A-site-ordered perovskite SmCu3Fe4O12; r²SCAN (remark: 4f moments left out); largest atomic moment: 3.36 μB; magnetisation: 0.84 T; size of the spin polarisation at Fermi level: 89 %; lead of parallel spins over the best other order: 18 meV per magnetic atom
Ba2CdAs2 (Cmc21); HSE06+D3; calculated least direct gap: 1.18 eV; calculated band gap with spin-orbit coupling: 1.12 eV; density: 5.79 g/cm³; energy above competing phases: -49 meV/atom
monoclinic BaSn3S4 (Pm, No. 6); a thermal average over PBEsol's bands (fitted to HSE06's, with spin-orbit coupling); holes' conductivity mass on HSE06's bands: 0.522 mₑ
cubic Hf2MoPd (Fm-3m, No. 225); r²SCAN; density: 13.02 g/cm³; energy above competing phases: 46 meV/atom; cohesive energy: 6.02 eV/atom; states at Fermi level: 0.39 per eV per atom
tetragonal Ba4SnS5 (I4/m, No. 87); r²SCAN+rVV10; calculated least direct gap: 1.98 eV
tetragonal Fe5Ga2Si (P4/mmm, No. 123), (112) face; r²SCAN; work function: 4.63 eV
triclinic Bi2Sc4O9 (P1, No. 1); r²SCANh; volume: 14.4 Å³/atom
monoclinic Sr2Au3Bi (P2_1/m, No. 11); r²SCAN, for the best-conducting or the mean polarisation (remark: above a zero of ε1 at 0.81 eV that is too damped to count); energy of the lowest plasmon for the best-conducting or the mean polarisation: 10.81 eV
monoclinic Sb4O5Br2 (P2_1/c, No. 14); r²SCAN+rVV10; density: 5.34 g/cm³; energy above competing phases: -7 meV/atom; cohesive energy: 3.88 eV/atom
B2 LiHg; Ziman's formula (on r²SCAN's electron-phonon coupling, with PBEsol's spin-orbit correction); rise of the phonon-limited resistivity with temperature at 300 K in r2SCAN, with any correction for spin-orbit coupling: 0.348 % per K
monoclinic Li4Ni3Ti3Sb2O16 (Cm, No. 8); r²SCAN+U; shear modulus: 72 GPa; Young's modulus: 185 GPa
orthorhombic Ca2MnAs2 (Ibam, No. 72); HSE06; calculated band gap: 1.86 eV